First-principles data

compound & symmetry & system & theory & remark & result \\
\hline
HfZrSi2O8 & Pm & - & PBEsol & doubtful & electron band mass 1.72 m_0 \\
AlBN$_2$ & P3m1, trigonal & -4.5% (0001) biaxial strain & HSE06 & - & theoretical bandgap energy 4.67 eV \\
SnTiSr$_2$O$_6$ & P4mm, tetragonal & - & RPBE & - & electron band mass 2.86 m_0 \\
Al$_3$Ga$_3$P$_5$As & Pmm2, orthorhombic & +1% [100] uniaxial strain & HSE06@PBE & - & theoretical minimum direct band gap 2.232 eV \\